r²SCAN+rVV10 gives Er(OH)2Cl in No. 11 a largest phonon frequency in the Brillouin zone of 3717 cm^-1, a highest LO phonon frequency at Γ of 3717 cm^-1, a first moment of the normalized phonon density of states of 746 cm^-1, a Debye temp. (from avg. phonon frequency) of 1431 K, a maximum phonon gap of 2800 cm^-1 and a ZPVE of 138.7 meV atom⁻¹.